Calculations on FeBiLaScO₆ [R3, No. 146] (+1.5% axial strain in the [0001] direction) with SevenNet-l3i5 (machine-learned potential) (remark: not the ground state) yield a volume of 13 Å³/atom.
With PBE, we obtain for Zn₄CdMgO₆ [Cm, No. 8] a volume of 13 Å³/atom.